First-principles data

Ru5Ni3 [Pmm2], -1.2% biaxial strain in the (001) plane | GGA-PBEsol | DOS within ~0.2 eV of EF 1.181 states/eV per atom | elastic strain energy 6.021 meV atom⁻¹ | mean biaxial stress (tension positive) -6.556 GPa
monoclinic Ag3In3Bi2 [Pm], -2% biaxial strain parallel to (001) | GGA-PBEsol | DOS within ~0.2 eV of EF 0.385 states/eV per atom | elastic strain energy 1.535 meV atom⁻¹ | mean biaxial stress (tension positive) -0.549 GPa
rhombohedral WTi4C5 [R-3m], -2.25% biaxial strain parallel to (0001) | LAK | DOS within ~0.2 eV of EF 0.176 states/eV per atom | elastic strain energy 21.14 meV atom⁻¹ | mean biaxial stress (tension positive) -15.13 GPa
rhombohedral Ti5Al2C3 [R-3m] | GGA-PBEsol | DOS within ~0.2 eV of EF 0.334 states/eV per atom
Nb3Hf2C2N3 [Imm2] | WC | DOS within ~0.2 eV of EF 0.412 states/eV per atom
V2O5 [Cmmm] | GGA-PBEsol | DOS within ~0.2 eV of EF 0.177 states/eV per atom
InGaNAs [P3m1] | SCAN | DOS within ~0.2 eV of EF 0.088 states/eV per atom
VNb2CN2 [P-6m2], on the lattice of TaNb2CN2 | r²SCAN | DOS within ~0.2 eV of EF 0.465 states/eV per atom
hexagonal Cs2TiPCl [P-6m2] | r²SCAN | DOS within ~0.2 eV of EF 0.536 states/eV per atom | spin polarization near the Fermi level 83.53 % | largest local magnetic moment (spin contribution) 1.323 Bohr magnetons
Hf2ZrTiN4 [P2/m] | optB88-vdW | DOS within ~0.2 eV of EF 0.392 states/eV per atom
trigonal PbGe7 [P3m1], -2% strain applied along the [0001] axis | AM05+SOC | DOS within ~0.2 eV of EF 0.127 states/eV per atom
TaNbFe4In2 [R-3m], +2.4% biaxial strain in the (0001) plane | PBE+SOC (remark: doubtful) | DOS within ~0.2 eV of EF 0.223 states/eV per atom
purple plague (AuAl2), under 12 GPa | MS2 | DOS within ~0.2 eV of EF 0.283 states/eV per atom | average band velocity magnitude at EF 11.23 10⁵ m/s
YReOs2Si2 [Cmmm] | r2SCAN+rVV10 | DOS within ~0.2 eV of EF 0.659 states/eV per atom
CoNiCu2 [Imm2], +3% uniaxial strain along [001] | GGA-PBEsol | DOS within ~0.2 eV of EF 1.109 states/eV per atom | average band velocity magnitude at EF 2.438 10⁵ m/s | spin polarization near the Fermi level -66.36 % | largest local magnetic moment (spin contribution) 1.567 Bohr magnetons | elastic strain energy 6.734 meV atom⁻¹ | tension-positive uniaxial stress 6.551 GPa
MnP-type FeP [Pnma], sheared by +2.25% between the [010] and [001] axes | PW91 (remark: doubtful) | DOS within ~0.2 eV of EF 0.284 states/eV per atom